Computed values

At the r2SCAN+rVV10 level, NaH2ICl8 in C2/m shows an electron DOS effective mass of 2.5 m_0, an effective density of states at the conduction band edge at 300 K of 9.6e+19 per cm³, a splitting between the lowest and second-lowest conduction bands of 0.14 eV, an effective mass of holes of 6.5 m_0, a mh* (DOS) of 11 m_0 and an effective density of states in the valence band at 300 K of 9.3e+20 per cm³.
At the DFT-r2SCAN level, Cr3CsS5 in C2/m shows an electron DOS effective mass of 2.8 m_0, an effective density of states at the conduction band edge at 300 K of 1.2e+20 per cm³, an energy separation to the next conduction band of the same spin of 0.13 eV, a separation between the spin-up and spin-down conduction band minima of 0.06 eV, an effective mass of holes of 3.1 m_0 and a mh* (DOS) of 3.9 m_0.
At the DFT-r2SCAN level, Rh3Nb2MgSb3 in Cc shows an electron DOS effective mass of 0.81 m_0, an effective density of states at the conduction band edge at 300 K of 1.8e+19 per cm³, a splitting between the lowest and second-lowest conduction bands of 0.39 eV, an effective mass of holes of 2.4 m_0, a mh* (DOS) of 5.6 m_0 and an effective density of states in the valence band at 300 K of 3.4e+20 per cm³.
At the DFT-r2SCAN level, ReBa2F8 in C2/m shows an electron DOS effective mass of 26 m_0, an effective density of states at the conduction band edge at 300 K of 3.4e+21 per cm³, an energy separation to the next conduction band of the same spin of 0.21 eV, a mh* (DOS) of 27 m_0, an effective density of states in the valence band at 300 K of 3.6e+21 per cm³ and a spacing between the uppermost valence band and the next one of like spin of 0.04 eV.
According to DFT-r2SCAN, BaMg2MnH8 in P-3m1 has an electron DOS effective mass of 5.1 m_0, an effective density of states at the conduction band edge at 300 K of 2.9e+20 per cm³, an energy separation to the next conduction band of the same spin of 0.49 eV, an effective mass of holes of 8.4 m_0, a mh* (DOS) of 11 m_0 and an effective density of states in the valence band at 300 K of 8.8e+20 per cm³.
According to r2SCAN+rVV10, AcNdK2Te4 in P2/m has an electron DOS effective mass of 0.82 m_0, an effective density of states at the conduction band edge at 300 K of 1.9e+19 per cm³, a splitting between the lowest and second-lowest conduction bands of 0.05 eV, an effective mass of holes of 0.71 m_0, a mh* (DOS) of 1.1 m_0 and an effective density of states in the valence band at 300 K of 3e+19 per cm³.
At the DFT-r2SCAN level, Er2Ba3O5Cl2 in I4/mmm shows an electron DOS effective mass of 0.60 m_0, an effective density of states at the conduction band edge at 300 K of 1.2e+19 per cm³, a splitting between the lowest and second-lowest conduction bands of 0.36 eV, an effective mass of holes of 1.5 m_0, a mh* (DOS) of 4.3 m_0 and an effective density of states in the valence band at 300 K of 2.2e+20 per cm³.
According to DFT-r2SCAN, Al6Sr4PoO12 in I-43m has an electron DOS effective mass of 0.35 m_0, an effective density of states at the conduction band edge at 300 K of 5.3e+18 per cm³, a splitting between the lowest and second-lowest conduction bands of 1.71 eV, an effective mass of holes of 6.1 m_0, a mh* (DOS) of 17 m_0 and an effective density of states in the valence band at 300 K of 1.7e+21 per cm³.
At the r2SCAN+rVV10 level, TaC2H6TeCl5 in Cmc2_1 shows an electron DOS effective mass of 13 m_0, an effective density of states at the conduction band edge at 300 K of 1.2e+21 per cm³, a splitting between the lowest and second-lowest conduction bands of 0.00 eV, an effective mass of holes of 1.9 m_0, a mh* (DOS) of 3.7 m_0 and an effective density of states in the valence band at 300 K of 1.8e+20 per cm³.
At the r2SCAN+rVV10 level, CaCs4Br6 in R-3c shows an electron DOS effective mass of 0.40 m_0, an effective density of states at the conduction band edge at 300 K of 6.3e+18 per cm³, a splitting between the lowest and second-lowest conduction bands of 0.64 eV, an effective mass of holes of 15 m_0, a mh* (DOS) of 13 m_0 and an effective density of states in the valence band at 300 K of 1.2e+21 per cm³.
At the DFT-r2SCAN level, ZrDyLiS4 in Imma shows an electron DOS effective mass of 0.59 m_0, an effective density of states at the conduction band edge at 300 K of 1.1e+19 per cm³, a splitting between the lowest and second-lowest conduction bands of 0.20 eV, an effective mass of holes of 0.81 m_0, a mh* (DOS) of 0.93 m_0 and an effective density of states in the valence band at 300 K of 2.3e+19 per cm³.
According to r2SCAN+rVV10, C32H28N2O6S2 in P-1 has an electron DOS effective mass of 7.8 m_0, an effective density of states at the conduction band edge at 300 K of 5.5e+20 per cm³, a splitting between the lowest and second-lowest conduction bands of 0.09 eV, an effective mass of holes of 5.1 m_0, a mh* (DOS) of 6.3 m_0 and an effective density of states in the valence band at 300 K of 4e+20 per cm³.
At the r2SCAN+rVV10 level, U2AcTl3Te6 in C2/m shows an electron DOS effective mass of 2.2 m_0, an effective density of states at the conduction band edge at 300 K of 8e+19 per cm³, an energy separation to the next conduction band of the same spin of 0.01 eV, an effective mass of holes of 2.0 m_0, a mh* (DOS) of 6.5 m_0 and an effective density of states in the valence band at 300 K of 4.2e+20 per cm³.
At the DFT-r2SCAN level, BaCuCO3F2 in Pbcm shows an electron DOS effective mass of 9.5 m_0, an effective density of states at the conduction band edge at 300 K of 7.4e+20 per cm³, an energy separation to the next conduction band of the same spin of 0.00 eV, a separation between the spin-up and spin-down conduction band minima of 3.63 eV, an effective mass of holes of 2.7 m_0 and a mh* (DOS) of 4.4 m_0.
At the DFT-r2SCAN level, MgK2B4N4H20 in I4_1/a shows an electron DOS effective mass of 1.1 m_0, an effective density of states at the conduction band edge at 300 K of 2.8e+19 per cm³, a splitting between the lowest and second-lowest conduction bands of 0.95 eV, an effective mass of holes of 6.6 m_0, a mh* (DOS) of 11 m_0 and an effective density of states in the valence band at 300 K of 9.7e+20 per cm³.
According to DFT-r2SCAN, YHS in P-6m2 has an electron DOS effective mass of 0.33 m_0, an effective density of states at the conduction band edge at 300 K of 4.8e+18 per cm³, a splitting between the lowest and second-lowest conduction bands of 1.97 eV, an effective mass of holes of 0.28 m_0, a mh* (DOS) of 0.35 m_0 and an effective density of states in the valence band at 300 K of 5.2e+18 per cm³.
At the r2SCAN+rVV10 level, MgNa3Cs3Br8 in R-3m shows an electron DOS effective mass of 0.42 m_0, an effective density of states at the conduction band edge at 300 K of 6.8e+18 per cm³, a splitting between the lowest and second-lowest conduction bands of 0.51 eV, an effective mass of holes of 5.7 m_0, a mh* (DOS) of 8.9 m_0 and an effective density of states in the valence band at 300 K of 6.7e+20 per cm³.
At the r2SCAN+rVV10 level, Y3LiNa2Se6 in C2/m shows an electron DOS effective mass of 1.3 m_0, an effective density of states at the conduction band edge at 300 K of 3.7e+19 per cm³, a splitting between the lowest and second-lowest conduction bands of 0.43 eV, an effective mass of holes of 0.94 m_0, a mh* (DOS) of 2.0 m_0 and an effective density of states in the valence band at 300 K of 7.2e+19 per cm³.
At the r2SCAN+rVV10 level, YbSrI2F2 in P4mm shows an electron DOS effective mass of 0.38 m_0, an effective density of states at the conduction band edge at 300 K of 5.9e+18 per cm³, a splitting between the lowest and second-lowest conduction bands of 0.27 eV and an E(VB) − E(VB−1) of 0.00 eV.
At the r2SCAN+rVV10 level, K2GeBr4 in Fdd2 shows an electron DOS effective mass of 2.6 m_0, an effective density of states at the conduction band edge at 300 K of 1e+20 per cm³, a splitting between the lowest and second-lowest conduction bands of 0.00 eV, an effective mass of holes of 9.2 m_0, a mh* (DOS) of 13 m_0 and an effective density of states in the valence band at 300 K of 1.1e+21 per cm³.
At the DFT-r2SCAN level, CoPSe in Pca21 shows an electron DOS effective mass of 2.4 m_0, an effective density of states at the conduction band edge at 300 K of 9.5e+19 per cm³, a splitting between the lowest and second-lowest conduction bands of 0.02 eV, an effective mass of holes of 0.55 m_0, a mh* (DOS) of 2.0 m_0 and an effective density of states in the valence band at 300 K of 7.1e+19 per cm³.
According to DFT-r2SCAN, SrK2F4 in Pbam has an electron DOS effective mass of 0.59 m_0, an effective density of states at the conduction band edge at 300 K of 1.1e+19 per cm³, a splitting between the lowest and second-lowest conduction bands of 0.91 eV, an effective mass of holes of 21 m_0, a mh* (DOS) of 16 m_0 and an effective density of states in the valence band at 300 K of 1.6e+21 per cm³.
At the r2SCAN+U level, MoZnF5 in P2_1/c shows an electron DOS effective mass of 0.37 m_0, an effective density of states at the conduction band edge at 300 K of 5.8e+18 per cm³, an energy separation to the next conduction band of the same spin of 0.49 eV, a separation between the spin-up and spin-down conduction band minima of 0.20 eV, an effective mass of holes of 11 m_0 and a mh* (DOS) of 10 m_0.
According to r2SCAN+U, CaFe2Si4O12 in C2 has an electron DOS effective mass of 24 m_0, an effective density of states at the conduction band edge at 300 K of 3e+21 per cm³, an energy separation to the next conduction band of the same spin of 0.01 eV, an effective mass of holes of 5.3 m_0, a mh* (DOS) of 5.6 m_0 and an effective density of states in the valence band at 300 K of 3.4e+20 per cm³.
At the DFT-r2SCAN level, Sr3Li4Si2N6 in C2/m shows an electron DOS effective mass of 1.3 m_0, an effective density of states at the conduction band edge at 300 K of 3.9e+19 per cm³, a splitting between the lowest and second-lowest conduction bands of 0.90 eV, an effective mass of holes of 0.92 m_0, a mh* (DOS) of 2.3 m_0 and an effective density of states in the valence band at 300 K of 8.7e+19 per cm³.
According to r2SCAN+rVV10, C10H12N2O3S in P-1 has an electron DOS effective mass of 7.5 m_0, an effective density of states at the conduction band edge at 300 K of 5.2e+20 per cm³, a splitting between the lowest and second-lowest conduction bands of 0.09 eV, an effective mass of holes of 14 m_0, a mh* (DOS) of 12 m_0 and an effective density of states in the valence band at 300 K of 1.1e+21 per cm³.
According to r2SCAN+rVV10, UScCsSe5 in Cmcm has an electron DOS effective mass of 5.4 m_0, an effective density of states at the conduction band edge at 300 K of 3.1e+20 per cm³, an energy separation to the next conduction band of the same spin of 0.00 eV, an effective mass of holes of 27 m_0, a mh* (DOS) of 12 m_0 and an effective density of states in the valence band at 300 K of 1.1e+21 per cm³.
At the r2SCAN+rVV10 level, Cd2Ba2As2O in P6_3/mmc shows an electron DOS effective mass of 0.085 m_0, an effective density of states at the conduction band edge at 300 K of 6.2e+17 per cm³, a splitting between the lowest and second-lowest conduction bands of 0.41 eV, an effective mass of holes of 0.40 m_0, a mh* (DOS) of 0.78 m_0 and an effective density of states in the valence band at 300 K of 1.7e+19 per cm³.
At the r2SCAN+rVV10 level, C14H11N2NdO11 in P-1 shows an electron DOS effective mass of 8.0 m_0, an effective density of states at the conduction band edge at 300 K of 5.6e+20 per cm³, a splitting between the lowest and second-lowest conduction bands of 0.01 eV, an effective mass of holes of 10 m_0, a mh* (DOS) of 8.4 m_0 and an effective density of states in the valence band at 300 K of 6.1e+20 per cm³.
According to DFT-r2SCAN, Pr2Ti3O8Cl2 in Pbcn has an electron DOS effective mass of 12 m_0, an effective density of states at the conduction band edge at 300 K of 1e+21 per cm³, a splitting between the lowest and second-lowest conduction bands of 0.00 eV, an effective mass of holes of 2.2 m_0, a mh* (DOS) of 2.5 m_0 and an effective density of states in the valence band at 300 K of 9.7e+19 per cm³.
According to DFT-r2SCAN, TlGaSe2O8 in C2/m has an electron DOS effective mass of 0.57 m_0, an effective density of states at the conduction band edge at 300 K of 1.1e+19 per cm³, a splitting between the lowest and second-lowest conduction bands of 1.31 eV, an effective mass of holes of 4.2 m_0, a mh* (DOS) of 9.0 m_0 and an effective density of states in the valence band at 300 K of 6.7e+20 per cm³.
At the r2SCAN+U level, graftonite Fe3(PO4)2 in P21/c shows an electron DOS effective mass of 0.48 m_0, an effective density of states at the conduction band edge at 300 K of 8.4e+18 per cm³, an energy separation to the next conduction band of the same spin of 0.27 eV, a separation between the spin-up and spin-down conduction band minima of 0.04 eV, a mh* (DOS) of 17 m_0 and an effective density of states in the valence band at 300 K of 1.8e+21 per cm³.